First-principles data

HSE gives Mg substituting for Ta in CuAl2-type Ta₂Ni (1 in 16) a DOS within ~0.4 eV of E_F of 0.666 states/eV per atom.
HSE gives hexagonal lanthanum rhodium germanide La₂Rh₃Ge (P6₃/mmc) a DOS within ~0.4 eV of E_F of 0.528 states/eV per atom.
TPSS predicts that WS2O (P4/mmm) has a DOS within ~0.4 eV of E_F of 0.302 states/eV per atom.
DFT-LDA gives Pb substituting for Hf in tetragonal scandium hafnium nitride ScHfN₂ (P4/mmm) (1 in 8) a DOS within ~0.4 eV of E_F of 0.198 states/eV per atom.
GGA-PBEsol gives Hf substituting for Zr in Zr2ZnN (R-3m) (1 in 14) a DOS within ~0.4 eV of E_F of 0.492 states/eV per atom.
r²SCAN+rVV10 gives a neutral N vacancy defect (site 2 of 2) in trigonal Zr₈Ga₄CN₃ (P3̄m1) (48-atom cell) a DOS within ~0.4 eV of E_F of 0.395 states/eV per atom.
r²SCAN predicts that Li substituting for Pd (site 3 of 6) in trigonal intermetallic CoPd (P3m1) (5.56% Li) (remark: doubtful: the cell isn't fully relaxed) has a DOS within ~0.4 eV of E_F of 0.842 states/eV per atom, a spin polarization near the Fermi level of -59.92 %, a total spin magnetic moment of the cell of 39.83 Bohr magnetons and a maximum site-projected spin moment of 2.087 Bohr magnetons.
WC predicts that cubic SrSiS₃ (Pm3̄m) has a DOS within ~0.4 eV of E_F of 0.404 states/eV per atom.
mTASK predicts that Ta6Mo2W3Co (Immm) has a DOS within ~0.4 eV of E_F of 0.559 states/eV per atom.
rev-vdW-DF2 predicts that a neutral N interstitial in tetragonal TiNb₃C₂N₂ (I4/mmm) (32-atom cell) has a DOS within ~0.4 eV of E_F of 0.379 states/eV per atom.
OFR2 predicts that neutral antisite Hf on the Ir sublattice in rhombohedral intermetallic Hf₂IrAl₃ (R3̄m) (24-atom cell) has a DOS within ~0.4 eV of E_F of 0.718 states/eV per atom.
GGA-PBEsol predicts that Mn substituting for Cr in tetragonal Fe₂CrCSn (P4/mmm) (16.7% Mn) has a DOS within ~0.4 eV of E_F of 0.926 states/eV per atom, a spin polarization near the Fermi level of -20.97 %, a total spin magnetic moment of the cell of 17.53 Bohr magnetons and a maximum site-projected spin moment of 1.515 Bohr magnetons.
r²SCAN gives tetragonal intermetallic Ba₄SrCa₃Bi₄ (I4̄2m) a DOS within ~0.4 eV of E_F of 1.116 states/eV per atom, an arithmetic mean of the Voigt and Reuss shear moduli of 12.61 GPa, a VRH-averaged elastic modulus E of 32.30 GPa, a mixing energy relative to BaCaBi and BaSrBi in the P4/nmm structure of 5.621 meV atom⁻¹, a Voigt-Reuss-Hill Poisson ratio ν_VRH of 0.281 and a polycrystalline longitudinal sound velocity of 2.753 km s⁻¹.
HSE gives neutral antisite Au on the Ag sublattice (next to 3 Ag, 6 Au and 3 In) in monoclinic intermetallic Au₅Ag₄In₃ (Cm) (36-atom cell) (remark: doubtful) a DOS within ~0.4 eV of E_F of 0.218 states/eV per atom.
TM predicts that a neutral Au-on-Pd antisite (next to 4 Au, 6 Pd and 2 Sb) in Pd5Au2Sb (C2/m) (32-atom cell) has a DOS within ~0.4 eV of E_F of 0.452 states/eV per atom.
r²SCAN+D3(BJ) gives Zr4AuAs (P4/mcc) a DOS within ~0.4 eV of E_F of 0.716 states/eV per atom.
GGA-PBEsol gives Ti substituting for Zr (site 1 of 2) in monoclinic zirconium nitride Zr₃N₂ (C2/m) (1 in 21) a DOS within ~0.4 eV of E_F of 0.468 states/eV per atom.
MS-PBEl predicts that HfPd2In (P4/mmm) has a DOS within ~0.4 eV of E_F of 0.475 states/eV per atom.
mBEEF predicts that Ag substituting for Au (12-fold site) in tetragonal intermetallic MgAu₅Al (P4/mmm) (1 in 20) has a DOS within ~0.4 eV of E_F of 0.277 states/eV per atom.
GGA-PBEsol gives monoclinic intermetallic Nb₄W₃ (C2/m) a DOS within ~0.4 eV of E_F of 0.784 states/eV per atom.
DFT-LDA gives monoclinic yttrium nickel palladium silicide Y₄Ni₃PdSi₂ (Cm) a DOS within ~0.4 eV of E_F of 0.704 states/eV per atom.
GGA-PBEsol gives neutral antisite Pd on the Nb sublattice (next to 9 Nb and 5 Pd) in tetragonal intermetallic Nb₅Pd₂ (I4/mmm) (35-atom cell) a DOS within ~0.4 eV of E_F of 0.928 states/eV per atom.
TASK gives a neutral Sr vacancy defect in rhombohedral intermetallic SrMg₂Zn₂In₂ (R3̄m) (49-atom cell) a DOS within ~0.4 eV of E_F of 0.221 states/eV per atom.
GAM predicts that orthorhombic intermetallic CoPt₃Ni₂ (Cmmm) has a DOS within ~0.4 eV of E_F of 1.192 states/eV per atom, a spin polarization near the Fermi level of -64.59 % and a maximum site-projected spin moment of 2.092 Bohr magnetons.